formula; symmetry; functional; remark; result
KAs4O6Br; P6/mmm; DFT-HSE06; -; "calculated least direct gap 4.60 eV; calculated band gap with spin-orbit coupling 4.25 eV"
monoclinic Tl2Ag2ThTe4; C2/m, #12; r²SCAN+rVV10; -; "electrons per atom (filled shells, Th 5f) 0.6; band centre from the valence band top (filled shells, Th 5f) -1.23 eV; electrons per atom (filled shells, Te 5s) 1.7; band centre from the valence band top (filled shells, Te 5s) -10.76 eV; electrons per atom (filled shells, Te 5p) 4.5; band centre from the valence band top (filled shells, Te 5p) -2.17 eV"
orthorhombic RbCuPdF5; Pnma, #62; DFT-r2SCAN; -; "elastic constant (C44) 27.4 GPa; elastic constant (C55) 11.2 GPa; elastic constant (C66) 19.5 GPa"
monoclinic Na4CrV3O8; C2/m, #12; r²SCAN+U; -; site moments (Cr) 2.43 μB
triclinic C9H15N3O; P-1, #2; r²SCAN+rVV10 shifted to the HSE06 gap; -; "onset of direct absorption at 1 per μm 4.85 eV; calculated onset above band gap 0.09 eV; onset of direct absorption at 10 per μm 4.95 eV; direct absorption at 589 nm 0.00 per μm; efficiency of an ideal solar cell 0.5 μm thick by direct absorption 0.0 %"
SrCuIn4; Cmcm; DFT-r2SCAN; -; "interband ε2 (3 eV) 10; interband ε2 (5 eV) 3.7"
orthorhombic Mg3Ni4As4; Immm, #71; DFT-r2SCAN; -; states at the Fermi level 0.43 per eV per atom
Co-1212 (Sr2YCu2CoO7); -; r²SCAN+U; -; "electrons per atom (filled shells, O 2p) 5.2; band centre from the valence band top (filled shells, O 2p) -3.15 eV"
orthorhombic TaRuAs; Pnma, #62; DFT-r2SCAN; -; "colour CIELAB (L*) 79; colour CIELAB (a*) -1; colour CIELAB (b*) 2; colour CIELAB (C*) 3"
TiIrCu; Cmcm; DFT-r2SCAN; -; states at the Fermi level 0.74 per eV per atom
hexagonal ErIrSn; P-62m, #189; DFT-r2SCAN; -; "absorption of a small sphere in water (400 to 700 nm) 11 μm²/μm³; absorption of a small sphere in water (700 to 1350 nm) 7.3 μm²/μm³"
tetragonal V2CrCoIr2Al2; P-4m2, #115; DFT-r2SCAN; -; "unscreened plasma energy of free electrons 2.29 eV; least unscreened plasma energy over polarisations 2.12 eV; lowest plasmon 20.22 eV; sunlight absorbed by an opaque piece 48 %; daylight through a 10 nm film 16 %; width of hyperbolic range 0.00 eV"
Sc2MgAl5; Amm2; DFT-r2SCAN; -; "electrons per atom (filled shells, Sc 3d) 2.2; band centre from the Fermi level (filled shells, Sc 3d) -1.87 eV; electrons per atom (filled shells, Al 3p) 2.3; band centre from the Fermi level (filled shells, Al 3p) -3.36 eV"
Zn2Ti3O8; C2/m; DFT-r2SCAN; -; distance to the next valence band 0.17 eV
SmHoNCl3; C2/m; r²SCAN+rVV10 shifted to the HSE06 gap; 4f levels left out; "onset of direct absorption at 1 per μm 3.94 eV; calculated onset above band gap 0.88 eV; onset of direct absorption at 10 per μm 4.63 eV; direct absorption at 589 nm 0.00 per μm; efficiency of an ideal solar cell 0.5 μm thick by direct absorption 0.1 %"
monoclinic C10H15NO3; P21, #4; r²SCAN+rVV10 shifted to the HSE06 gap; -; "refractive index at long wavelengths 1.64; electronic permittivity 2.69; refractive index at 589 nm 1.65; birefringence at long wavelengths 0.046; birefringence at 589 nm 0.052; Abbe number 62"
tetragonal Ca2IrPt3Ge4; P-4m2, #115; DFT-r2SCAN; -; "mean Bader charge (Ca) 1.45 e; mean Bader charge (Ir) -0.77 e; mean Bader charge (Pt) -1.16 e; mean Bader charge (Ge) 0.34 e"
Am2O(PO4)2; Cmce; DFT-r2SCAN; -; sizes of spin moments (with spin-orbit coupling, Am) 4.20 μB
monoclinic Zr5N2; C2/c, #15; DFT-r2SCAN; -; "electrons per atom (filled shells, Zr 4d) 2.8; band centre from the Fermi level (filled shells, Zr 4d) -1.75 eV; electrons per atom (filled shells, N 2p) 4.1; band centre from the Fermi level (filled shells, N 2p) -4.62 eV"
MgAu2Zn2; I4/mmm; DFT-r2SCAN; -; volume 17.4 Å³ per atom
cubic SrMgCu4; F-43m, #216; DFT-r2SCAN; -; "mean Bader charge (Sr) 1.20 e; mean Bader charge (Mg) 1.43 e; mean Bader charge (Cu) -0.66 e"
rhombohedral Sc4PdAgGa2; R-3m, #166; DFT-r2SCAN; -; "states at the Fermi level per eV per atom of its element (Sc 3d) 0.62; states at the Fermi level per eV per atom of its element (Pd 4d) 0.28; states at the Fermi level per eV per atom of its element (Ag 4d) 0.084; states at the Fermi level per eV per atom of its element (Ga 4s) 0.016; states at the Fermi level per eV per atom of its element (Ga 4p) 0.41"
monoclinic double perovskite Sr2NiTeO6; -; r²SCAN+U; -; elastic constant (C46) 6.2 GPa
triclinic C24H32N2O4; P-1, #2; r²SCAN+rVV10; -; energy of formation -0.17 eV per atom